[RPBE//r2SCAN+rVV10] H-covered Ge(111), neutral In atom on Ge's site, 1.25 nm² cell (remark: r2SCAN+rVV10 missed its lab check): segregation energy from the eighth atomic layer to the top atomic layer (negative if favourable) = 0.06 eV, segregation energy from the eighth atomic layer to the second atomic layer (negative if favourable) = -0.02 eV, segregation energy from the eighth atomic layer to the third atomic layer (negative if favourable) = -0.08 eV, segregation energy from the eighth atomic layer to the fourth atomic layer (negative if favourable) = 0.00 eV, segregation energy from the eighth atomic layer to the top atomic layer, with that site's H gone to the gas as ½ H2 (negative if favourable) = 0.20 eV